Q: What does MACE-MPA-0 (machine-learned potential) give for Cu₂PdNi₅Mn₄ (space group No. 107)?
A: The isotropic aggregate VS is 2.562 km/s and the Debye temperature derived from elastic moduli is 367.8 K.

Task: estimate the r²SCAN result for a (100) thin film of Ni₅Pd₄Fe₄ (around 9 Å in thickness, indices relative to the ordered structure's axes, outermost Fe exchanged for Pt).
Answer: net magnetization 1.2 μ_B/atom

Task: estimate the r²SCAN result for Pd₂ZrLa (space group No. 123).
Answer: a 3.386 Å, lattice constant c 7.509 Å, density 8.546 g/cm3, average nearest-neighbor distance ⟨dNN⟩ 2.937 Å and closest atom–atom distance 2.816 Å

Task: estimate the HSE06 result for a neutral S vacancy (site 2 of 6) in Zn7S6Se (space group R3m) (42-atom cell).
Answer: average outward breathing displacement of the defect's nearest neighbours -0.229 Å and maximum host-atom displacement Δr_max 0.495 Å